DFT results

crystal, symmetry, system, theory, remark, activation energy for H2* dissociation (ML potential energies and geometries) [eV], H2 dissociation TS energy from a machine-learning potential on structures it optimized [eV], co-adsorption energy of neighbouring H2 fragments from a machine-learning interatomic potential at its own optimised geometries [eV]
Ni7GaAs2, I4/mmm, (118) surface, "PET-MAD, on structures that it relaxed and DFT didn't", "on (118), nearest to Ni", 0.20, -0.37, -0.53